Calculated properties

At the r2SCAN-D4/SMD//B3LYP-D4 level, the aqueous oxidation of the Si-Si bond of SiF3-SiH3 (a cluster model of silicon) by HO2⁻ (3 further explicit waters, etchant at 1 mol/L, multistep oxidation) (remark: this method missed its lab check) shows a Gibbs energy of the fourth transition state relative to the separated reactants (Si-O forms, Si-Si breaks, O-O breaks and H transfer, 25 °C) of -56.1 kJ/mol.
According to LC-ωPBE-D3(BJ)/SMD//B3LYP-D4, the Ta-N bond cleavage of TaO(OH)₂-NHTaO(OH)₂ by aqueous HO₂⁻ with retention of its O-O bond, as a cluster model of the oxidised surface of a nitride of Ta (3 additional explicit H₂O, etchant at 1 mol L⁻¹, path starting with binding of the new group at the metal center) (remark: this method missed its lab check; includes the metal's uptake of water; the metal may hold too few waters; forms with a further bridge, which can be much lower, were left out) has a Gibbs free energy of the fourth transition state (Ta-N bond cleavage) relative to the separated reactants at 25 °C of -144.2 kJ/mol and a ΔG of the product complex vs. separated reactants (25 °C) of -213.0 kJ/mol.
At the ωB97M-V/C-PCM//B3LYP-D4 level, Si–O bond cleavage in SiF₃-OTi(OH)₃ (titanium silicate cluster model) by OH⁻ in aqueous solution (3 additional explicit H₂O, etchant at 1 mol L⁻¹, associative reaction path) (remark: this method missed its lab check; includes the metal's uptake of water; the metal may hold too few waters; forms with a further bridge, which can be much lower, were left out) shows a Gibbs free energy of the fourth transition state (Si-O bond cleavage) relative to the separated reactants at 25 °C of -16.3 kJ/mol and a ΔG of the product complex vs. separated reactants (25 °C) of -63.1 kJ/mol.
At the ωB97M-V/SMD//B3LYP-D4 level, the H₃PO₄-assisted Si(OH)₃-NHSi(NH₂)₃ + H2O reaction (aqueous Si–N cleavage, silicon nitride cluster model) (3 additional explicit H₂O, etchant at 1 mol L⁻¹, associative reaction path) (remark: this method missed its lab check) shows a free energy of the fourth transition state (Si–N bond breaking with hydrogen transfer) with respect to the isolated reactants at 25 °C of 27.1 kJ/mol and a ΔG of the product complex vs. separated reactants (25 °C) of -43.2 kJ/mol.
At the r2SCAN-D4/SMD//B3LYP-D4 level, H₃PO₄-mediated hydrolytic scission of the Si–O bond in aqueous SiF₃-OAl(OH)₂(H₂O) (a molecular model of aluminum silicate) (3 additional explicit H₂O, etchant at 1 mol L⁻¹, associative reaction path) (remark: this method missed its lab check; includes the metal's uptake of water; the metal may hold too few waters; forms with a further bridge, which can be much lower, were left out) shows a Gibbs free energy of the fourth transition state (Si-O bond cleavage) relative to the separated reactants at 25 °C of 1.1 kJ/mol and a ΔG of the product complex vs. separated reactants (25 °C) of -46.0 kJ/mol.
At the PBE0-D3(BJ)/SMD//B3LYP-D4 level, Si–Si bond cleavage in the SiGe cluster model SiF₃-Si(SiH₃)₂GeH₃ by F⁻ in aqueous solution (3 additional explicit H₂O, etchant at 1 mol L⁻¹, associative reaction path) (remark: this method missed its lab check; in ωB97M-V/SMD it lies below a neighboring minimum, so is no barrier from that side) shows a Gibbs free energy of the fourth transition state (2 H transfers) relative to the separated reactants at 25 °C of 4.1 kJ/mol.
At the ωB97M-V/SMD//B3LYP-D4 level, the water-induced splitting of the Si–N linkage of Si(NH₂)₂(OH)-NHSiH₃ (a molecular model of silicon nitride) in aqueous media (pure water, 2 explicit water molecules added, via the associative pathway) (remark: this method missed its lab check) shows a Gibbs free energy of the fourth transition state (Si-N bond cleavage) relative to the separated reactants at 25 °C of 34.9 kJ/mol and a ΔG of the product complex vs. separated reactants (25 °C) of -32.0 kJ/mol.
According to PBE0-D3(BJ)/SMD//B3LYP-D4, the acid-hydrolytic rupture of the Si–N linkage of Si(NH₂)₂(OH)-NHSiH₃ (a molecular model of silicon nitride) by H₃O⁺ in aqueous media (2 additional explicit H₂O, etchant at 1 mol L⁻¹, associative reaction path) (remark: this method missed its lab check) has a Gibbs free energy of the fourth transition state (2 H transfers) relative to the separated reactants at 25 °C of -23.6 kJ/mol, a Gibbs free energy of the fourth intermediate (adduct) relative to the separated reactants at 25 °C of -82.4 kJ/mol, a Gibbs free energy at 25 °C of the fifth transition structure (breaking Si–N bond) referenced to the infinitely separated reactants of -63.3 kJ/mol and a ΔG of the product complex vs. separated reactants (25 °C) of -121.2 kJ/mol.